Simulation summary

[r2SCAN] YNi4Ga (space group Cmmm): electrons per atom (filled shells, Y 4d) = 2.2, band centre from the Fermi level (filled shells, Y 4d) = -2.78 eV, electrons per atom (filled shells, Ni 3d) = 8.9, band centre from the Fermi level (filled shells, Ni 3d) = -1.88 eV, electrons per atom (filled shells, Ga 4s) = 1.2, band centre from the Fermi level (filled shells, Ga 4s) = -7.54 eV
[r2SCAN] LiLa(CN2)2 (space group P2_1/m): electrons per atom (filled shells, La 5d) = 1.2, band centre from the valence band top (filled shells, La 5d) = -3.72 eV, electrons per atom (filled shells, La 4f) = 0.2, band centre from the valence band top (filled shells, La 4f) = -2.29 eV, electrons per atom (filled shells, C 2p) = 1.9, band centre from the valence band top (filled shells, C 2p) = -4.69 eV
[r2SCAN] Ba2LaAg2TaO8 (space group P4/mmm): electrons per atom (filled shells, La 4f) = 0.2, band centre from the Fermi level (filled shells, La 4f) = -2.62 eV, electrons per atom (filled shells, Ta 5d) = 2.4, band centre from the Fermi level (filled shells, Ta 5d) = -5.02 eV, electrons per atom (filled shells, O 2p) = 5.0, band centre from the Fermi level (filled shells, O 2p) = -3.50 eV
[r2SCAN] Na2NHSO3 (space group Pccn): electrons per atom (filled shells, O 2p) = 5.0, band centre from the valence band top (filled shells, O 2p) = -3.28 eV
[r2SCAN+U] Rb3Y2PuO6 (space group C2/m): electrons per atom (filled shells, Pu 5f) = 5.3, band centre from the valence band top (filled shells, Pu 5f) = -0.59 eV, electrons per atom (filled shells, O 2p) = 5.0, band centre from the valence band top (filled shells, O 2p) = -3.64 eV
[r2SCAN+U+rVV10] Cu2BrCl3 (space group C2/m): electrons per atom (filled shells, Cu 3d) = 9.4, band centre from the valence band top (filled shells, Cu 3d) = -3.91 eV, electrons per atom (filled shells, Br 4p) = 5.4, band centre from the valence band top (filled shells, Br 4p) = -2.42 eV, electrons per atom (filled shells, Cl 3p) = 5.5, band centre from the valence band top (filled shells, Cl 3p) = -2.88 eV
[r2SCAN] Sc2ZrGaC (space group P4/mmm): electrons per atom (filled shells, Ga 4p) = 2.8, band centre from the Fermi level (filled shells, Ga 4p) = -1.90 eV, electrons per atom (filled shells, C 2p) = 3.4, band centre from the Fermi level (filled shells, C 2p) = -3.04 eV
[r2SCAN] MgGaRhO4 (space group P4_122): electrons per atom (filled shells, Ga 4s) = 0.5, band centre from the valence band top (filled shells, Ga 4s) = -7.35 eV, electrons per atom (filled shells, Ga 4p) = 0.7, band centre from the valence band top (filled shells, Ga 4p) = -5.42 eV, electrons per atom (filled shells, Rh 4d) = 7.3, band centre from the valence band top (filled shells, Rh 4d) = -2.44 eV
[r2SCAN] Zr2PtAl3 (space group R-3m): electrons per atom (filled shells, Zr 4d) = 3.1, band centre from the Fermi level (filled shells, Zr 4d) = -1.77 eV, electrons per atom (filled shells, Pt 5d) = 8.9, band centre from the Fermi level (filled shells, Pt 5d) = -4.15 eV, electrons per atom (filled shells, Al 3p) = 2.3, band centre from the Fermi level (filled shells, Al 3p) = -3.47 eV
[r2SCAN] Sc4CBi2N (space group P-3m1): electrons per atom (filled shells, Bi 6p) = 3.5, band centre from the Fermi level (filled shells, Bi 6p) = -3.36 eV, electrons per atom (filled shells, N 2p) = 4.2, band centre from the Fermi level (filled shells, N 2p) = -4.34 eV
[r2SCAN+rVV10] Li2Cu2PaTe4 (space group C2/m): electrons per atom (filled shells, Cu 3d) = 9.8, band centre from the valence band top (filled shells, Cu 3d) = -3.14 eV, electrons per atom (filled shells, Pa 6d) = 2.9, electrons per atom (filled shells, Pa 5f) = 1.8, band centre from the valence band top (filled shells, Pa 5f) = -1.28 eV, electrons per atom (filled shells, Te 5s) = 1.7
[r2SCAN] La2ScAlO6 (space group P21/c): electrons per atom (filled shells, La 5d) = 1.1, band centre from the valence band top (filled shells, La 5d) = -2.30 eV, electrons per atom (filled shells, La 4f) = 0.2, band centre from the valence band top (filled shells, La 4f) = -1.41 eV, electrons per atom (filled shells, Sc 3d) = 1.2, band centre from the valence band top (filled shells, Sc 3d) = -2.37 eV
[r2SCAN] SrAu4Al8Si (space group P4mm): electrons per atom (filled shells, Au 5d) = 9.5, band centre from the Fermi level (filled shells, Au 5d) = -6.16 eV, electrons per atom (filled shells, Al 3p) = 2.2, band centre from the Fermi level (filled shells, Al 3p) = -3.84 eV, electrons per atom (filled shells, Si 3p) = 3.4, band centre from the Fermi level (filled shells, Si 3p) = -3.23 eV
[r2SCAN] YNi4Al (space group F-43m): electrons per atom (filled shells, Y 4d) = 2.6, band centre from the Fermi level (filled shells, Y 4d) = -3.01 eV, electrons per atom (filled shells, Ni 3d) = 8.9, band centre from the Fermi level (filled shells, Ni 3d) = -1.96 eV, electrons per atom (filled shells, Al 3p) = 2.3, band centre from the Fermi level (filled shells, Al 3p) = -3.61 eV
[r2SCAN] ThIrIn5 (space group P4/mmm): electrons per atom (filled shells, In 5s) = 1.1, band centre from the Fermi level (filled shells, In 5s) = -5.80 eV, electrons per atom (filled shells, In 5p) = 1.9, band centre from the Fermi level (filled shells, In 5p) = -3.28 eV
[r2SCAN] Pt7InP2 (space group I4/mmm): electrons per atom (filled shells, P 3p) = 3.5, band centre from the Fermi level (filled shells, P 3p) = -6.68 eV
[r2SCAN] ZrPd6Cu (space group P4/mmm): electrons per atom (filled shells, Zr 4d) = 2.7, band centre from the Fermi level (filled shells, Zr 4d) = -3.10 eV, electrons per atom (filled shells, Pd 4d) = 9.3, band centre from the Fermi level (filled shells, Pd 4d) = -2.76 eV, electrons per atom (filled shells, Cu 3d) = 9.8, band centre from the Fermi level (filled shells, Cu 3d) = -1.99 eV
[r2SCAN+U] CoUO4 (space group Imma): electrons per atom (filled shells, Co 3d) = 7.1, band centre from the valence band top (filled shells, Co 3d) = -2.75 eV, electrons per atom (filled shells, U 6d) = 1.6, band centre from the valence band top (filled shells, U 6d) = -4.14 eV, electrons per atom (filled shells, U 5f) = 2.4, band centre from the valence band top (filled shells, U 5f) = -2.43 eV
[r2SCAN] ZnGa6Al (space group C2/m): electrons per atom (filled shells, Al 3p) = 2.1, band centre from the Fermi level (filled shells, Al 3p) = -4.55 eV
[r2SCAN] ScPdCuSn (space group F-43m): electrons per atom (filled shells, Sc 3d) = 1.9, band centre from the Fermi level (filled shells, Sc 3d) = -2.36 eV, electrons per atom (filled shells, Pd 4d) = 9.4, band centre from the Fermi level (filled shells, Pd 4d) = -3.61 eV, electrons per atom (filled shells, Cu 3d) = 9.8, band centre from the Fermi level (filled shells, Cu 3d) = -3.35 eV
[r2SCAN] BaTi(PO4)2 (space group P-3m1): electrons per atom (filled shells, O 2p) = 5.0, band centre from the valence band top (filled shells, O 2p) = -2.72 eV
[r2SCAN+U] Rb3Cu2PdF9 (space group C2): electrons per atom (filled shells, Rb 4p) = 6.0, band centre from the valence band top (filled shells, Rb 4p) = -8.73 eV, electrons per atom (filled shells, Cu 3d) = 9.1, band centre from the valence band top (filled shells, Cu 3d) = -3.62 eV, electrons per atom (filled shells, Pd 4d) = 8.3, band centre from the valence band top (filled shells, Pd 4d) = -1.91 eV
[r2SCAN+rVV10] C2H9NO6P2 (space group P-1): electrons per atom (filled shells, C 2p) = 3.2, band centre from the valence band top (filled shells, C 2p) = -3.90 eV, electrons per atom (filled shells, H 1s) = 0.5, band centre from the valence band top (filled shells, H 1s) = -5.82 eV, electrons per atom (filled shells, P 3p) = 1.3, band centre from the valence band top (filled shells, P 3p) = -5.09 eV
[r2SCAN+rVV10] NiV2Te5 (space group Cmcm): electrons per atom (filled shells, Te 5p) = 4.3, band centre from the Fermi level (filled shells, Te 5p) = -2.97 eV